Computed values

We ran r2SCAN+U on Fe10O11 (No. 2) and found that its nearest neighbours (Fe–O) is 1.98 Å.

We ran r2SCAN on IrO3 (P6322) and found that its states at the Fermi level is 0.63 per eV per atom.

When In4SnS8 (R3m) is calculated with r2SCAN, the mean Bader basin volume (In) is 16.3 Å³, the mean Bader basin volume (Sn) is 14.8 Å³ and the mean Bader basin volume (S) is 28.7 Å³.

We ran r2SCAN on Pt13Ni3 (No. 38) and found that its states at the Fermi level is 1.11 per eV per atom.

When LaCoPdAs2 (P4/nmm) is calculated with HSE06, the computed band gap is 0.00 eV.

We ran r2SCAN on RbK2CmV2O8 (No. 164) and found that its electron mass (in the ab plane) is 1.6 m_e and its electron mass (along c) is 4.1 m_e.

When Ba4GeP4 (P-43n) is calculated with r2SCAN+rVV10 shifted to the HSE06 gap, the refractive index at long wavelengths is 2.83, the electronic permittivity is 7.99, the refractive index at 589 nm is 3.51, the onset of direct absorption at 1 per μm is 1.71 eV, the computed onset above band gap is 0.04 eV and the onset of direct absorption at 10 per μm is 2.04 eV.

We ran r2SCAN+rVV10 on PuU3Tl4Se8 (No. 166) and found that its electrons per atom (filled shells, Tl 6s) is 1.9, its band centre from the Fermi level (filled shells, Tl 6s) is -5.77 eV, its electrons per atom (filled shells, Tl 6p) is 0.9, its electrons per atom (filled shells, U 6d) is 2.0, its electrons per atom (filled shells, U 5f) is 3.1 and its band centre from the Fermi level (filled shells, U 5f) is -0.63 eV.

We ran r2SCAN on AlNiCoTi (No. 216) and found that its net moment is 0.50 μB per atom.

We ran r2SCAN on Y4SiCSb (No. 63) and found that its states at Fermi level with spin-orbit coupling is 0.55 per eV per atom.

When Ga3Ir2Sr4 (No. 12) is calculated with r2SCAN, the elastic constant (C11) is 62.4 GPa, the elastic constant (C12) is 38.0 GPa, the elastic constant (C13) is 25.1 GPa, the elastic constant (C22) is 97.4 GPa, the elastic constant (C23) is 26.4 GPa and the elastic constant (C33) is 67.8 GPa.

When ordered Hf0.5Zr0.5Ga (No. 109) is calculated with r2SCAN, the mean interband ε2 from 800 to 2500 nm is 29.